| formula | symmetry | case | theory | longest distance from Ge to its first shell of neighbours [Å] | mean transverse strain [%] |
|---|---|---|---|---|---|
| GeSi5 | Imm2 | -1.5% uniaxial strain along [010] | r2SCAN meta-GGA | 2.390 | 0.297 |